DFT results

hydroxylated α-cristobalite SiO2(101) with 4.9 single silanols per nm², reaction O-V(NMe2)3* → O-VH(NMe2)2* + MeN=CH2 (β-hydride elimination; following O-H* + V(NMe2)4 → O-V(NMe2)3* + HNMe2; the grafted V is bonded to one O of the surface), 1.63 nm² slab cell | RPBE//r2SCAN+rVV10 (remark: not checked against measurements; the reference surface isn't in its lowest form) | E_des (product) -0.10 eV